Computed values

We ran DFT-HSE06 on La-site Ge (Ge(La)) in A-type lanthanum(III) oxide (charge -2, spin 1/2, about C1 symmetry, nucleus: O with 1 Ge at 1.98 Å and 5 La at 2.61 to 2.97 Å, 1.98 Å from the atom with the most spin) (remark: this charge is never the stable one) and found that its smallest-magnitude principal value of the ¹⁷O hyperfine tensor is 1.62 MHz, its principal component of A(¹⁷O) with the second-largest magnitude is 1.86 MHz, its ¹⁷O A-tensor eigenvalue of largest magnitude is -19.7 MHz and its core-polarization contribution to the ¹⁷O isotropic hyperfine coupling constant is 5.23 MHz.
When Ca on Zr's site next to Cl on O's site in monoclinic ZrO2 [P21/c] (charge -2, spin 1/2, on the O site with 3 Zr at a mean 2.09 Å, about C1 symmetry, nucleus: O with 4 Zr at 2.13 to 2.23 Å, 2.16 Å from the atom with the most spin) is calculated with DFT-HSE06, the smallest-magnitude principal value of the ¹⁷O hyperfine tensor is 2.57 MHz, the principal component of A(¹⁷O) with the second-largest magnitude is 3.66 MHz, the ¹⁷O A-tensor eigenvalue of largest magnitude is -5.33 MHz and the core-polarization contribution to the ¹⁷O isotropic hyperfine coupling constant is 0.69 MHz.
When the Zr–S complex (Zr(Si)–S(O)) in quartz (silicon dioxide) [P3221] (charge +1, spin 1/2, about C1 symmetry, nucleus: O with 1 Si at 1.61 Å and 1 Zr at 1.90 Å, 2.91 Å from the atom with the most spin) is calculated with DFT-HSE06, the smallest-magnitude principal value of the ¹⁷O hyperfine tensor is -1.08 MHz, the principal component of A(¹⁷O) with the second-largest magnitude is -1.23 MHz, the ¹⁷O A-tensor eigenvalue of largest magnitude is -9.61 MHz and the core-polarization contribution to the ¹⁷O isotropic hyperfine coupling constant is 2.09 MHz.
We ran DFT-HSE06 on the Zr–Zr complex (Zr(Al)–Zr(Al)) in α-aluminium oxide [R-3c] (charge +1, spin 1/2, about D3 symmetry, nucleus: O with 2 Al at 1.86 Å and 2 Zr at 2.16 Å, 2.16 Å from the atom with the most spin, mean of 3 alike) and found that its smallest-magnitude principal value of the ¹⁷O hyperfine tensor is -1.40 MHz, its principal component of A(¹⁷O) with the second-largest magnitude is -2.00 MHz, its ¹⁷O A-tensor eigenvalue of largest magnitude is -17.3 MHz and its core-polarization contribution to the ¹⁷O isotropic hyperfine coupling constant is 2.85 MHz.
We ran DFT-HSE06 on the O–W complex (O(i)–W(Hf)) in monoclinic hafnium dioxide [P21/c] (charge +1, spin 1/2, about C1 symmetry, nucleus: O with 3 Hf at 2.03 to 2.17 Å, 2.58 Å from the atom with the most spin) (remark: this charge is never the stable one) and found that its smallest-magnitude principal value of the ¹⁷O hyperfine tensor is -1.86 MHz, its principal component of A(¹⁷O) with the second-largest magnitude is -1.91 MHz, its ¹⁷O A-tensor eigenvalue of largest magnitude is -16.3 MHz and its core-polarization contribution to the ¹⁷O isotropic hyperfine coupling constant is 3.79 MHz.
We ran DFT-HSE06 on the Ga–Al complex (Ga(Ge)–Al(Ge)) in tetragonal germanium oxide (charge -1, spin 1/2, about Cs symmetry, nucleus: O with 2 Ge at 1.86 to 1.87 Å and 1 Al at 1.88 Å, 2.67 Å from the atom with the most spin, mean of 2 alike) and found that its smallest-magnitude principal value of the ¹⁷O hyperfine tensor is 1.23 MHz, its principal component of A(¹⁷O) with the second-largest magnitude is 1.31 MHz, its ¹⁷O A-tensor eigenvalue of largest magnitude is -11.4 MHz and its core-polarization contribution to the ¹⁷O isotropic hyperfine coupling constant is 3.27 MHz.
When Y-site Ti (Ti(Y)) in C-type yttrium(III) oxide (charge +2, spin 1/2, on the Y site with 6 O at a mean 2.28 Å, about C1 symmetry, nucleus: O with 3 Y at 2.25 to 2.36 Å, with the most spin) is calculated with DFT-HSE06, the smallest-magnitude principal value of the ¹⁷O hyperfine tensor is 78.7 MHz, the principal component of A(¹⁷O) with the second-largest magnitude is 80.1 MHz, the ¹⁷O A-tensor eigenvalue of largest magnitude is -283 MHz and the core-polarization contribution to the ¹⁷O isotropic hyperfine coupling constant is 103 MHz.
When Li on Mg's site next to N on O's site in MgO [Fm-3m] (charge +3, spin 1/2, about Cs symmetry, nucleus: O with 6 Mg at 2.09 to 2.15 Å, 2.56 Å from the atom with the most spin) is calculated with DFT-HSE06, the smallest-magnitude principal value of the ¹⁷O hyperfine tensor is 2.52 MHz, the principal component of A(¹⁷O) with the second-largest magnitude is 2.98 MHz, the ¹⁷O A-tensor eigenvalue of largest magnitude is -10.7 MHz and the core-polarization contribution to the ¹⁷O isotropic hyperfine coupling constant is 3.37 MHz.